crystal & symmetry & case & theory & remark & defect relaxation volume for q = 0 [Å³] & rate of change of formation energy with (001) in-plane biaxial tensile strain at charge 0 [meV/%] & strain coefficient of the formation energy for uniaxial stress along [100], tension positive, charge state q = 0 [meV/%] \\
\hline
ZrSiO4 & I41/amd & P on Si's site next to Y on Zr's site, in its lowest form at each charge & r²SCAN & not checked against measurements & 6.2 & -161 & -77 \\